Fe4NiIr in P21/m by r²SCAN -> magnetic moment per atom 2.2 μB/atom
Pd2InF8 in C2/m by r2SCAN+rVV10 -> magnetic moment per atom 0.0 μB/atom
Hf4RhCu3 in Pmmm by r²SCAN -> magnetic moment per atom 0.0 μB/atom
Cu(AsF6)2 in P-1 by r2SCAN+U+rVV10 -> magnetic moment per atom 0.0 μB/atom
Cr2CoB2 in Cmmm by r²SCAN -> magnetic moment per atom 0.9 μB/atom
Sc2FeRh in P4/mmm by r²SCAN -> magnetic moment per atom 0.4 μB/atom
Sr2VS4 in Pnn2 by r2SCAN+rVV10 -> magnetic moment per atom 0.1 μB/atom
NbMo2Se2S4 in R3m by r2SCAN+rVV10 -> magnetic moment per atom 0.0 μB/atom
KEuGeS4 in P21 by r2SCAN+rVV10 -> magnetic moment per atom 0.9 μB/atom
MnTi4Se8 in R-3m by r²SCAN -> magnetic moment per atom 0.0 μB/atom
Li5Fe3O2F10 in P1 by r2SCAN+U -> magnetic moment per atom 0.2 μB/atom
MnNp2N3 in Immm by r²SCAN -> magnetic moment per atom 0.7 μB/atom
Mg2MoPt9 in P4/mmm by r²SCAN -> magnetic moment per atom 0.0 μB/atom
Cr3Mn5 in Cmmm by r²SCAN -> magnetic moment per atom 0.2 μB/atom
AcFeIrO6 in P312 by r2SCAN+U -> magnetic moment per atom 0.0 μB/atom
KPu2SnCl8 in P2/m by r2SCAN+U -> magnetic moment per atom 0.9 μB/atom
ScNi2Pt in P4/mmm by r²SCAN -> magnetic moment per atom 0.2 μB/atom
TlRu2O8 in C2/m by r²SCAN -> magnetic moment per atom 0.1 μB/atom
Y3Ni8Rh in R-3m by r²SCAN -> magnetic moment per atom 0.2 μB/atom
Ba4GaBr3 in P2/c by r2SCAN+rVV10 -> magnetic moment per atom 0.0 μB/atom
CsPu3F10 in C2/m by r2SCAN+U -> magnetic moment per atom 1.1 μB/atom
AgBi2RuO8 in Cmmm by r²SCAN -> magnetic moment per atom 0.0 μB/atom
Gd2(CN2)NBr in Cmmm by r²SCAN -> magnetic moment per atom 0.0 μB/atom
TlMnSbTe3 in P2_1/m by r2SCAN+rVV10 -> magnetic moment per atom 0.0 μB/atom
Ta3MoMn2 in P4/mmm by r²SCAN -> magnetic moment per atom 0.0 μB/atom
CsNaNbBr6 in P-31c by r2SCAN+rVV10 -> magnetic moment per atom 0.1 μB/atom
LaFeSb2 in Pmma by r²SCAN -> magnetic moment per atom 0.0 μB/atom
MnRh3In2 in Cmmm by r²SCAN -> magnetic moment per atom 0.8 μB/atom
TlAg2PdBr8 in P2/m by r2SCAN+rVV10 -> magnetic moment per atom 0.1 μB/atom
Ti4VO8 in P1 by r2SCAN+U -> magnetic moment per atom 0.0 μB/atom
Ti3Mn2Fe in P4/mmm by r²SCAN -> magnetic moment per atom 0.3 μB/atom
LaCoCuP2 in I-4m2 by r²SCAN -> magnetic moment per atom 0.0 μB/atom